Q: What does r²SCAN give for Li2CaGeO4 in I-42m?
A: The a-axis lattice thermal conductivity at room temperature (r2SCAN, phonon BTE) is 8.68 W/m·K, the component of the lattice thermal conductivity tensor along b at room temperature (DFT-r2SCAN, BTE) is 8.68 W/m·K, the c-axis lattice thermal conductivity at room temperature from the Boltzmann transport equation with r2SCAN is 5.65 W/m·K, the Λ50 at room temperature (phonon BTE, r2SCAN) is 21.9 nm, the lattice contribution to the thermal conductivity at room temperature (directional average, single isotope per element, r2SCAN + BTE) is 7.83 W/m·K and the proportion of heat-carrying phonon scattering due to four-phonon interactions in an r2SCAN BTE calculation at room temperature is 13.0 %.

Q: What does r²SCAN give for LiGa2AsSe2 in I-4m2, No. 119?
A: The atomic volume is 23.1 Å³ per atom.

Q: What does r2SCAN+rVV10 give for ordered Sr0.75Ca0.25O in Pm-3m, No. 221?
A: The magnetic moment per atom is 0.00 μB/atom.

Task: estimate the r²SCAN result for Mg2SnSiN4 in I-42m.
Answer: mass per unit volume 4.33 g cm⁻³, energy relative to competing phases 74 meV atom⁻¹ and E_coh per atom 4.67 eV atom⁻¹

Task: estimate the r²SCAN result for Pd3Te2Se6 in R-3, No. 148.
Answer: second-highest principal plasma energy divided by the highest 1, flat-surface solar absorptance 51 %, light transmittance τv of a layer of thickness 200 nm under daylight illumination 0.00 %, −ε1/ε2 at 555 nm 0.00, reflectivity R(λ = 555 nm) 44 % and absolute reflectance anisotropy between polarizations at 555 nm 8 points

Q: What does PBEsol, from the optical spectrum give for Nd4AsTe3 in Cmmm, No. 65 (wavelength: 800, thickness: 10)?
A: The Drude plasma frequency is 3.57 eV.

Task: estimate the r²SCAN result for the (110) surface of Nb3Al2N in P4132.
Answer: WF 4.08 eV

Task: estimate the Boltzmann equation in r2SCAN result for MgCd2Te3 in Imm2, No. 44 (temperature: 300).
Answer: lattice thermal conductivity (κxx + κyy + κzz)/3 at room temperature in r2SCAN 4.97 W/m·K, smallest eigenvalue of the κL tensor at room temperature (r2SCAN-BTE) 4.68 W/m·K, max/min LTC anisotropy at room temperature (DFT-r2SCAN + BTE) 1.14, average phonon linewidth-to-frequency ratio at room temperature from the Boltzmann transport equation with r2SCAN 1.57 % and coherence fraction κC/(κP + κC) at room temperature from r2SCAN BTE calculations 1.50 %

Task: estimate the DD-r2SCANH result for CaAl2P2 in P6_3/mmc, No. 194.
Answer: DD-r2SCANH minimum direct gap minus fundamental gap 1.61 eV

Q: What does r²SCAN give for the (10-10) surface of Ti4Al2ON in P-3m1?
A: The surface energy per unit area is 1.70 J/m2.

Q: What does r2SCAN+U with the gap of HSE06, with independent particles give for MgMo2O4 in Fd-3m, No. 227?
A: The imaginary part of the film's refractive index at 365 nm is 0.23 and the Re(ñ) of the film at 365 nm is 2.61.

Q: What does HSE06 give for PrHfSbO6 in P312, No. 149 (remark: 4f levels left out)?
A: The calculated smallest direct gap is 5.33 eV and the calculated Eg (with SOC) is 5.17 eV.

Task: estimate the HSE06 with spin-orbit coupling where it matters, at 300 K result for β-B2O3 in Cmc2_1, No. 36.
Answer: valence-band DOS effective mass md* from HSE06 6.45 m₀

Q: What does r2SCAN+rVV10 give for Ag2MgGeSe4 in I-4, No. 82?
A: The calculated band gap is 0.99 eV.

Q: What does HSE06 give for manganosite (MnO) (temperature: 300)?
A: The proportion of heat-carrying phonon scattering due to 4-phonon interactions at room temperature (Peierls-Boltzmann equation, HSE06 hybrid functional) is 20.0 % and the MFP below which phonons contribute 50% of κ_lat at room temperature (HSE06, BTE) is 52.4 nm.

Q: What does a photodiode's simulation (drift-diffusion, with HSE06's gap and carriers and r2SCAN's spectrum) give for RuPSe in P2_1/c, No. 14?
A: The product of 3 dB bandwidth and QE is 0.00 GHz.

Task: estimate the G0W0 from r2SCAN result for CuIn4 in Im-3m, No. 229.
Answer: G0W0 electron lifetime at 2 eV 9.3 fs, electron IMFP at 2 eV (G0W0) 12.4 nm, electron IMFP at 5 eV (G0W0) 3.2 nm, G0W0 quasiparticle lifetime of holes 2 eV below the Fermi level 7.1 fs and hole IMFP at 2 eV (G0W0) 5.1 nm

Q: What does AMSET without the carriers' screening of phonons (r2SCAN's bands fitted to HSE06's, with spin-orbit coupling) give for chalcopyrite CdSiSb2?
A: The AMSET hole drift mobility at T = 600 K is 300 cm²/(V s), the maximum p-type power factor at 600 K from AMSET is 37.8 μW/(cm K²), the AMSET thermopower at 600 K for 10¹⁹ cm⁻³ hole doping is 287 uV/K, the ZT_max (p-type, T = 600 K, κph assumed) is 0.97, the AMSET hole mobility along the second-best axis at 600 K is 267 cm²/(V s) and the hole POP scattering rate at 600 K (undoped crystal) is 17.1 per ps.

Q: What does an index that was given by hand give for La3Ir2Zn3 in Cmcm, No. 63 (gap: HSE06, wavelength: 365, period: 100, width: 30, height: 150) (remark: with an index that was given by hand)?
A: The wire-grid polarizer extinction ratio at 365 nm is 28.9 dB, the wire-grid polarizer transmittance at 365 nm is 65 %, the Re(ñ) of the film at 365 nm is 2.80 and the imaginary part of the film's refractive index at 365 nm is 2.20.

Task: estimate the r2SCAN+rVV10 result for a (2-1-12) slab of Rh7Ir2 in P-31m, No. 162.
Answer: WF 4.95 eV

Task: estimate the r²SCAN result for a (10-1) slab of La2GaN3 in C2/c, No. 15.
Answer: surface energy per unit area 1.07 J/m2

Q: What does r²SCAN give for Ruddlesden–Popper Ba3Zr2O7?
A: The mass per unit volume is 6.07 g cm⁻³, the energy relative to competing phases is -1 meV atom⁻¹ and the E_coh per atom is 6.57 eV atom⁻¹.

Q: What does Boltzmann equation in r2SCAN give for Li2Mg3Ti6O16 in P2_1, No. 4?
A: The coherence fraction κC/(κP + κC) at room temperature from r2SCAN BTE calculations is 16.77 %, the max/min LTC anisotropy at room temperature (DFT-r2SCAN + BTE) is 1.05, the smallest eigenvalue of the κL tensor at room temperature (r2SCAN-BTE) is 4.70 W/m·K, the average phonon linewidth-to-frequency ratio at room temperature from the Boltzmann transport equation with r2SCAN is 3.24 % and the lattice thermal conductivity (κxx + κyy + κzz)/3 at room temperature in r2SCAN is 4.81 W/m·K.

Q: What does r²SCAN give for Al4SiC4 in P6_3mc, No. 186?
A: The heat of formation is -0.19 eV atom⁻¹.